Simulation summary

| Crystal | System | Theory | Remark | Result |
|---|---|---|---|---|
| amorphous InGaZnO4 (a-InGaZnO4) | O atom (neighbours Ga at 1.87 Å (which has 4 O), Zn at 1.90 Å (3 O), Zn at 1.99 Å (4 O), In at 2.36 Å (5 O); 2.94 Å from the defect) at an O vacancy (charge +2; the missing O was bonded to 1 Ga and 2 Zn; nearest metals Zn at 2.6 Å, Zn at 2.8 Å, Zn at 2.9 Å, Ga at 2.9 Å and Ga at 3.5 Å), 1 eV broadening applied, energy calibrant: measured ZnO peak | r²SCAN with half a core hole | such values missed their lab check; a learned potential made the glass | O K-edge absorption onset at a cross section of 0.25 Mb 532.39 eV; O K-edge XAS centroid (528–548 eV) 538.96 eV; O K-edge XAS peak position (1st of 3 peaks) 534.7 eV; energy of the 2nd of 3 peaks in the O K-edge XANES 539.0 eV; E_peak (O K-edge absorption, peak 3 of 3) 541.1 eV |
| amorphous indium gallium zinc oxide with an atomic ratio of In:Ga:Zn = 10:1:1 | O atom (of a hydroxyl; neighbours In at 2.23 Å (which has 6 O), In at 2.35 Å (6 O), In at 2.41 Å (6 O); H at 0.971 Å; 0.97 Å from the defect) at interstitial H (charge +1; as a hydroxyl; nearest metals In at 2.5 Å, In at 2.6 Å, In at 2.6 Å, In at 2.9 Å and In at 3.1 Å), 1 eV broadening applied, energy calibrant: measured ZnO peak | r²SCAN with a full core hole | such values missed their lab check; a learned potential made the glass | O K-edge absorption onset at a cross section of 0.25 Mb 533.20 eV; O K-edge XAS centroid (528–548 eV) 538.90 eV; O K-edge XAS peak position (1st of 2 peaks) 535.6 eV; energy of the 2nd of 2 peaks in the O K-edge XANES 538.8 eV |
| amorphous indium gallium zinc oxide with an atomic ratio of In:Ga:Zn = 5:1:3 | O atom (neighbours Zn at 1.96 Å (which has 4 O), Zn at 1.98 Å (4 O), In at 2.16 Å (5 O), In at 2.28 Å (6 O)), quenched sample no. 3, free of defects, convolved with a 1 eV broadening function, energies calibrated on the observed peak of ZnO | r²SCAN with half a core hole | such values missed their lab check; a learned potential made the glass | O K-edge absorption onset at a cross section of 0.25 Mb 531.84 eV; O K-edge XAS centroid (528–548 eV) 538.47 eV; O K-edge XAS peak position (1st of 2 peaks) 533.8 eV; energy of the 2nd of 2 peaks in the O K-edge XANES 537.2 eV |
| amorphous In-Ga-Zn oxide (In:Ga:Zn = 1:3:2) | O atom (neighbours Ga at 1.87 Å (which has 4 O), In at 2.08 Å (5 O), In at 2.48 Å (6 O)), defect-free, quenched sample 1, 1 eV broadening, energy scale calibrated to ZnO's measured peak | r²SCAN with a full core hole | such values missed their lab check; a learned potential made the glass | O K-edge absorption onset at a cross section of 0.25 Mb 531.23 eV; O K-edge XAS centroid (528–548 eV) 538.25 eV; O K-edge XAS peak position (1st of 2 peaks) 533.3 eV; energy of the 2nd of 2 peaks in the O K-edge XANES 540.0 eV |
| amorphous indium zinc oxide with an atomic In:Zn ratio of 1:1 | O atom (neighbours In at 2.11 Å (which has 5 O), In at 2.18 Å (5 O), In at 2.28 Å (5 O), In at 2.46 Å (6 O)), quenched sample no. 3, free of defects, convolved with a 1 eV broadening function, energies calibrated on the observed peak of ZnO | r²SCAN with half a core hole | such values missed their lab check; a learned potential made the glass | O K-edge absorption onset at a cross section of 0.25 Mb 531.29 eV; O K-edge XAS centroid (528–548 eV) 537.72 eV; O K-edge XAS peak position (1st of 2 peaks) 535.3 eV; energy of the 2nd of 2 peaks in the O K-edge XANES 544.4 eV |